crystal; case; theory; remark; ΔG at 25 °C from the lower to the upper of the two points defining the ωB97M-V barrier [kJ mol⁻¹]
H3PO4-mediated Ga–Sb bond scission in the GaSb model cluster GaCl2(H2O)-SbH2 in water; 3 additional explicit water molecules, 1 M etchant, direct pathway without adduct formation; B3LYP-D4/C-PCM; "this method missed its lab check; a lower path may exist; the metal has fewer neighbors than in many solids, so may react far more easily than its film; the metal may hold too few waters; ωB97M-V's barriers on metals are below measured ones"; 121.5
hydrolysis of the Si–O bond in SiH(OSiH3)2–OSiH3 (hydrogen silsesquioxane cluster model) in water; associative route in pure H₂O, 3 explicit waters in addition to the reactants; B3LYP-D4/C-PCM; this method missed its lab check; 94.4
aqueous cleavage of the Ga-O bond of Ga(OH)2(H2O)-OIn(OH)2(H2O) (a cluster model of an oxide of In, Ga, Zn or Sn, such as IGZO or ITO) by oxalic acid; 3 additional explicit water molecules, 1 M etchant, pathway in which the metal first binds the incoming group; B3LYP-D4/C-PCM; "this method missed its lab check; the metal has fewer neighbors than in many solids, so may react far more easily than its film; the metal may hold too few waters; ωB97M-V's barriers on metals are below measured ones; forms with a further bridge, which can be much lower, were left out"; 40.6
aqueous cleavage of the Si-N bond of Si(OSi(OH)3)(OH)2-NHSiH3 (a cluster model of nitride with silica on it) by HF2⁻; plus 3 explicit H2O, etchant conc. 1 M, proceeding associatively; B3LYP-D4/C-PCM; "this method missed its lab check; ωB97M-V's Si-N barriers are far below those from measured etch rates"; 45.8
aqueous cleavage of the Ge-O bond of GeF3-OSiH3 (a cluster model of SiGe's oxide) by H2O2 (keeping its O-O bond); plus 3 explicit H2O, etchant conc. 1 M, proceeding associatively; B3LYP-D4/C-PCM; this method missed its lab check; 46.1
splitting of the Ge-Ge bond by HF under aqueous conditions in the GeH2(GeH3)-GeH3 cluster representing germanium; 3 additional explicit water molecules, 1 M etchant, direct pathway without adduct formation; B3LYP-D4/C-PCM; "this method missed its lab check; ωB97M-V's barriers for Ge and SiGe are far above those from measured etch rates"; 166.5
the aqueous cleavage of the Si-C bond of SiF3-CH3 (a cluster model of a low-k organosilicate) by HF2⁻; 1 further explicit water, etchant at 1 mol/L, associative path; B3LYP-D4/C-PCM; "this method missed its lab check; B3LYP-D4 and ωB97M-V disagree, so the saddle may be misplaced; with so few waters the separated reactants lie too high, so the etchant seems too reactive"; 150.5
the aqueous cleavage of the Si-N bond of SiF3-NHSiH3 (a cluster model of silicon nitride) by water (helped by F⁻); 3 further explicit waters, etchant at 1 mol/L, associative path; B3LYP-D4/C-PCM; "this method missed its lab check; another path, with a much lower barrier, may be taken instead; ωB97M-V's Si-N barriers are far below those from measured etch rates"; 62.4
the aqueous cleavage of the Si-C bond of Si(NH2)3-CH2SiH3 (a cluster model of SiCN) by OH⁻; 3 further explicit waters, etchant at 1 mol/L, associative path; B3LYP-D4/C-PCM; this method missed its lab check; 125.7
NH3-mediated Si–O bond hydrolysis in SiF3–OSiH3 (SiO2 cluster model) in water; plus 3 explicit H2O, etchant conc. 1 M, proceeding associatively; B3LYP-D4/C-PCM; this method missed its lab check; 62.8
Si–O bond cleavage in Si(OH)3-OSiH3 (a cluster model of SiO2) by H2PO4⁻ in aqueous solution; plus 3 explicit H2O, etchant conc. 1 M, proceeding associatively; B3LYP-D4/C-PCM; this method missed its lab check; 63.3
aqueous oxidation of the Si-Si bond of Si(BH3⁻)(SiH3)(OH)-SiH3 (a cluster model of silicon with boron) by peracetic acid; extra explicit H2O: 3, etchant: 1 mol/L, mechanism: one-step oxidation; B3LYP-D4/C-PCM; this method missed its lab check; 86.1
cleavage by aqueous HF of the Si-O bond of the Si(OH)2-O unit in cyclic Si(OH)2O(SiH2O) (a model cluster for strained SiO2); plus 3 explicit H2O, etchant conc. 1 M, proceeding associatively; B3LYP-D4/C-PCM; this method missed its lab check; 24.7
HBr-mediated Ge–O bond scission in the GeO2 model cluster Ge(OH)3-OGe(OH)3 in water; reactants plus 3 explicit H2O, preformed etchant complex conc. 1 M, associative mechanism; B3LYP-D4/C-PCM; this method missed its lab check; 26.7
Zr–O bond cleavage in Zr(OH)2F-OZr(OH)3 (a cluster model of ZrO2) by HF2⁻ in aqueous solution; 3 additional explicit water molecules, 1 M etchant, pathway in which the metal first binds the incoming group; B3LYP-D4/C-PCM; "this method missed its lab check; the metal has fewer neighbors than in many solids, so may react far more easily than its film; the metal may hold too few waters; ωB97M-V's barriers on metals are below measured ones; forms with a further bridge, which can be much lower, were left out"; 58.2
Si-Br cleavage reaction between the HF2⁻ anion and halogen-etched silicon in aqueous media (cluster model: Si(SiH3)3-Br); plus 3 explicit H2O, etchant conc. 1 M, proceeding associatively; B3LYP-D4/C-PCM; "this method missed its lab check; rough, as its top isn't a saddle"; 51.1